compound  space group  system  lab value  method  result
Lu2O3  R3m  -  Lu2O3 (Ia-3): density = 9.4 g/cm³ (powder)  r²SCAN  density 9.325 g/cm³; mean distance to the nearest neighbour 2.158 Å; lattice constant a 3.591 Å; lattice constant c 19.04 Å; mean distance from the Lu site to its first shell of neighbours 2.222 Å
silver aluminum telluride  Amm2  -  -  PBE+D3  density of states within about 0.2 eV of the Fermi level 0.241 states/eV per atom; mean Fermi velocity 9.188 10⁵ m/s
Ni3Ag  Fm-3m  -  -  PBE  density of states within about 0.2 eV of the Fermi level 1.477 states/eV per atom; mean Fermi velocity 1.904 10⁵ m/s; spin polarisation near the Fermi level -74.00 %; largest spin moment on one atom 0.592 μB
AuBiO2  P4mm  -  -  LDA (VWN)  density of states at the Fermi level 0.288 states/eV per atom; mean Fermi velocity 6.109 10⁵ m/s
Ba2CrSi2O8  P4bm  -  -  MACE-MPA-0 (machine-learned potential)  lowest optical phonon at the zone centre (negative if imaginary) 43.80 cm⁻¹
ordered Sn0.5Ge0.5N  Ima2  (010) biaxial strain, ε = -3%  -  PBEsol  theoretical smallest direct gap 1.283 eV
AuSn2  Fm-3m  -  AuSn2 (Pbca): Young's modulus = 103 GPa (interfacial layer, nanoindentation)  PET-OMAD-S (machine-learned potential)  shear modulus (Hill average) 3.29 GPa; Young's modulus (Hill average) 9.69 GPa; elastic constant C11 83.44 GPa; elastic constant C12 55.65 GPa; elastic constant C44 0.45 GPa
gallium(II) sulfide  -  sheet, lattice parameters set to GaSe values  -  PBEsol  ionization potential 6.08 eV